Ba4P2O (space group Cmce, #64)
functional: r²SCAN
total magnetic moment per atom: 0.00 μB per atom

NbErSi (space group I4/mmm, #139)
functional: r²SCAN
remark: 4f moments left out
total magnetic moment per atom: 0.00 μB per atom

BiIn2As (space group I-42d, #122)
functional: r2SCAN+rVV10
total magnetic moment per atom: 0.00 μB per atom

HgCd7Te8 (space group F-43m)
functional: r2SCAN+rVV10
total magnetic moment per atom: 0.00 μB per atom

InBaSb (space group Pnma, #62)
functional: r2SCAN+rVV10
total magnetic moment per atom: 0.00 μB per atom

Cs2CoPd2S4 (space group Fmmm)
functional: HSE06
remark: the magnetic order is undecided
total magnetic moment per atom: 0.00 μB per atom

Al2Ca3P4 (space group C2/c, #15)
functional: r²SCAN
total magnetic moment per atom: 0.00 μB per atom

In3AsP2 (space group Cc, #9)
functional: r2SCAN+rVV10
total magnetic moment per atom: 0.00 μB per atom